Calculated properties

AgCdFeF6 in P42nm by r²SCAN+U => calculated least direct gap 1.89 eV
SnNb2O6 in R3 by HSE06 => calculated least direct gap 3.27 eV, calculated band gap with spin-orbit coupling 3.22 eV, calculated least direct gap with spin-orbit coupling 3.25 eV; vs lab value: SnNb2O6 (C2/c): optical gap 2.3 eV (powder, diffuse reflectance)
TiTa3O6 in R-3 by GW (G0W0@r²SCAN) => calculated least direct gap 1.26 eV, quasiparticle weight at valence top 0.72, quasiparticle weight at conduction bottom 0.68, calculated band gap with spin-orbit coupling 1.17 eV, calculated least direct gap with spin-orbit coupling 1.26 eV
monoclinic C2H4AgN5O5 in Cc, No. 9 by r²SCAN+rVV10 => calculated least direct gap 3.23 eV
orthorhombic BeEuH4 in Pnma, No. 62 by HSE06 => calculated least direct gap 1.87 eV
trigonal potassium tellurite in P-3, No. 147 by HSE06 => calculated least direct gap 4.98 eV, calculated band gap with spin-orbit coupling 4.75 eV, calculated least direct gap with spin-orbit coupling 4.97 eV
tetragonal Br2Pd2Se in I4_1/amd, No. 141 by HSE06 => calculated least direct gap 2.02 eV, calculated band gap with spin-orbit coupling 1.53 eV
orthorhombic Br9Rb3Ti2 in Cmc2_1, No. 36 by HSE06 => calculated least direct gap 2.24 eV
monoclinic K3P2PuS8 in P2_1/c, No. 14 by HSE06 => calculated least direct gap 2.79 eV
triclinic C20H6F10N2 in P-1, No. 2 by HSE06 => calculated least direct gap 2.64 eV, calculated band gap with spin-orbit coupling 2.53 eV
monoclinic CrGeSe3Tl in P2_1/m, No. 11 by HSE06 => calculated least direct gap 0.75 eV
green phase BaCuO5Yb2 by HSE06 => calculated least direct gap 3.62 eV